First-principles data

When the initial uptake of methoxo(methyl)bis(methylcyclopentadienyl)hafnium with no inhibitor on amorphous Si3N4 with 4.3 NH2 and 4.3 NH per 100 Å² versus amorphous SiO2 with 4.1 OH per 100 Å² (p_precursor = 10 Pa) is calculated with transition-state theory on ωB97M-V//r2SCAN+rVV10 (no better than guessing on published processes) (remark: r2SCAN+rVV10 missed its lab check on sticking probabilities; first steps on ideal surfaces, not a film's selectivity; one patch of a glass that a learned potential made; the reference surface relaxed to a lower form; the slab has a lower form; this approach missed its lab check on selectivity), the log10 of the uptake rate ratio of Si3N4 to SiO2 at 150 °C is -7.2, the log10 of the uptake rate ratio of Si3N4 to SiO2 at 250 °C is -6.5 and the log10 of the uptake rate ratio of Si3N4 to SiO2 at 350 °C is -5.5.

We ran rev-vdW-DF2 on the reaction Ru(hfac)2(CO)* → Ru(hfac)2* + CO* on Ru(0001) (hfac: hexafluoroacetylacetonate) (remark: this method missed its lab check; a much lower path may exist) and found that its ETS − EIS, with the adsorbed reactant as initial state is 1.54 eV.

When a two-atom system of uncharged Mn and La in free space (unrestricted formalism, lowest electronic state obtained) is calculated with scalar-relativistic r2SCAN, the N↑ − N↓ at 1.5 Å separation is 0.00, the N↑ − N↓ at 1.6 Å separation is 2 and the N↑ − N↓ at 1.8 Å separation is 2.

We ran ωB97M-V//ωB97X-D3(BJ) on loss of SH from gas-phase SeCl(SH)⁺ to form SeCl⁺ (remark: not checked against measurements) and found that its D(0 K) is 2.74 eV.

We ran ωB97M-V//ωB97X-D3(BJ) on gaseous Al(CF3)2 (name: bis(trifluoromethyl)aluminium) (remark: not checked against measurements) and found that its vertical ionization potential is 9.02 eV, its IE_ad (rearranged cation structure) is 4.98 eV, its EA_vert is 2.14 eV, its adiabatic electron affinity is 2.69 eV and its vertical detachment energy of the anion is 3.09 eV.

When S on O's site in ferroelectric LiNbO3 (space group R3c) is calculated with HSE06 (remark: a further charge may be stable), the highest stable charge state is 6 e and the lowest stable charge state is 0.00 e.

We ran r2SCAN on the point defect Ag(Ga) in GaN (N↑ − N↓ equivalent to 3 μB at q = +1 and 2 μB at q = 0) (remark: this method missed its lab check) and found that its donor level (+/0) above Ev is 0.29 eV and its donor level (+/0) below Ec is 2.08 eV.

We ran PBEsol on HSE06 geometries on the model's only N atom bonded to four Al in the Al0.25Ga0.75N in a stack of SiO2/Al0.25Ga0.75N system (polar Al0.25Ga0.75N orientations) (remark: atoms' shifts narrowly missed their lab check; one small model of the interface) and found that its initial-state N 1s binding-energy shift (relative to the mean line inside the Al0.25Ga0.75N) is -0.46 eV.